According to r²SCAN+rVV10, the reaction Ge-H* + B2H6 → Ge-B2H5* + H2 on Ge(100)-(2×1), with one H on each dimer atom (1.28 nm² cell) (remark: other bonds change too) has a B–Ge bond length of the newly formed bond in the product of 2.06 Å.